DFT results

When a B-on-Mg substitution complexed with a Na-on-Mg substitution (BMg–NaMg) in magnesium oxide (MgO) (in the q = 0 charge state) is calculated with r2SCAN (remark: such values missed their lab check, which had only other elements), the initial-state contribution to the Mg 2p XPS binding-energy shift from the pristine crystal, averaged over 2 atoms 2.5 Å from the defect centre is 0.41 eV, the initial-state chemical shift of the magnesium 2p binding energy for one atom 3.8 Å from the centre of the defect, referenced to the perfect lattice is -0.05 eV, the initial-state chemical shift of the magnesium 2p binding energy for one atom 4.1 Å from the centre of the defect, referenced to the perfect lattice is 0.02 eV and the initial-state chemical shift of the magnesium 2p binding energy for one atom 4.5 Å from the centre of the defect, referenced to the perfect lattice is 0.46 eV.